Calculated properties

formula  space group  system  theory  magnetization M [μB per atom]
BaSrRu2O6  Imm2  +1% biaxial strain in the (001) plane  r²SCAN  0.40
beta-Cu₂P₂O₇  -  -  HSE06  0.18
Cr₂Sb₂Al₂O₉  Pbam, orthorhombic  -  r²SCAN  0.00
BaVSe₃  P6₃/mmc, hexagonal  FM ordering  WC  0.18